Calculations on an O atom (bonded to 1 Ga and 2 Zn at 1.82 to 1.92 Å) in amorphous InGaZnO4 of low density (5.53 g/cm³) (defect-free, quenched sample 6) with HSE06 on r²SCAN geometries (remark: such values missed their lab check; a learned potential made the glass) yield a quadrupole coupling C_Q of ¹⁷O of -4.66 MHz. With HSE06 ΔSCF on r²SCAN+rVV10 geometries, we obtain for an O atom (in C4H12NO3Si; bonded to C and O) of the adsorbed product of the step O-SiMe2(NMe2)* + O3 → O-SiMe2(NMeCH2-OOOH)* (earlier: SiMe2(NMe2)2 binds at O-H and loses NMe2 as HNMe2) on OH-terminated α-cristobalite SiO2(101) bearing 4.9 single Si–OH groups per square nanometer (θ = 0.61 nm⁻²) (remark: not checked against measurements; the product may have lower forms; less sure, as electrons probably drifted into a level that the hole pulls down) a core-level O 1s binding-energy shift (relative to O bonded to O in gaseous O3) of -2.16 eV.